DFT results

GaAlNSb [Pmc2_1]
functional: r²SCAN
remark: doubtful: it includes the strain energy of another functional's geometry
E_form: -0.27 eV atom⁻¹

Cd2BiCl [R-3m]
functional: AM05
E_form: -0.18 eV atom⁻¹